| formula | space group | case | method | result |
|---|---|---|---|---|
| monoclinic SrAg3As2(20-1) surface | C2/m, No. 12 | - | RPBE | adsorption energy of O by RPBE 0.394 eV; adsorption energy of OOH by RPBE 2.84 eV; adsorption energy of O less that of OOH by RPBE -2.45 eV |
| cubic ScNi2Ge(110) surface | Fm-3m, No. 225 | - | RPBE | adsorption energy of O by RPBE -1.944 eV |
| cubic Lu2IrAg(110) surface | Fm-3m, No. 225 | - | RPBE | adsorption energy of O by RPBE -1.902 eV |
| tetragonal YPt2Si2(112) surface | P4/nmm, No. 129 | slab: large | RPBE | adsorption energy of O by RPBE -1.17 eV |